DFT results

formula  case  theory  remark  result
NH₂/NH-terminated amorphous Si₃N₄ (4.3 NH₂/nm², 4.3 NH/nm²)  reaction Mo(CO)6 → MoC6O6(NH2)* (in which the surface's Si-N bond parts, with what it took from the surface in brackets) at a full inhibitor layer of benzenethiol (bound by PhSH + NH2* → C6H5S* + NH3; 3.4 per nm²), in-plane cell area 1.16 nm²  r²SCAN+rVV10  not checked against measurements; its edge-sharing tetrahedra may be unusually reactive; one patch of a glass that a learned potential made; the slab has a lower form  transition-state energy referenced to the reactants at infinite separation 2.46 eV; activation energy Ea referenced to the adsorbed state 2.93 eV; ΔETS = ETS(with inhibitor) − ETS(without inhibitor), best site on each surface 1.46 eV; ΔE, separated reactants → adsorbed products 0.72 eV
P2O5-SiO2 glass with an atomic ratio Si:P of 8:1 (model composition Si₃₂P₄O₇₄)  reaction P-O + NH3 → P-NH2 + H-O of one molecule with one P-O bond, mean from a sample of 3 typical bonds  r²SCAN+rVV10  barely checked against measurements; the glass is a bond-switching model; probably about 0.2 eV too low, to judge by coupled cluster on molecules; at some sites a higher saddle may lie on the way; at some sites the H passes by way of another atom  ETS (vs. free gas + empty glass) 1.45 eV
a-LaAlO₃  reaction La-O + H2O → La-OH + H-O of one molecule with one La-O bond, one typical site with d(La–O) = 2.48 Å, CN(attacked La) = 8 O, CN(leaving O) = 4 La, ∠La–O–La = 94°, 98° and 147° to this bond  r²SCAN+rVV10  barely checked against measurements; a learned potential made the glass; other bonds change too; probably about 0.2 eV too low, to judge by coupled cluster on molecules; the search is unsure in glasses with a metal; the attacked bond doesn't fully break  ETS (vs. free gas + empty glass) -0.06 eV; barrier to reaction from the molecule's energetically most favourable state beside the bond 0.20 eV
clean TiN(100)  reaction Ru(EtCp)2 → C14H17Ru* + H* (by C-H scission, on the surface's metal atoms; Ru(EtCp)2 = bis(ethylcyclopentadienyl)ruthenium) at a full inhibitor layer of butylphosphonic acid (bound by BuPO3H2 → PC4H10O3* + ½ H2; 5.6 per nm²), in-plane cell area 1.78 nm²  optB88-vdW//r²SCAN+rVV10  not checked against measurements; a surface atom is drawn up, over an unknown barrier; from a constrained structure, not a true saddle; its electronic state is in doubt  transition-state energy referenced to the reactants at infinite separation 9.29 eV; activation energy Ea referenced to the adsorbed state 9.89 eV; ΔETS = ETS(with inhibitor) − ETS(without inhibitor), best site on each surface 9.08 eV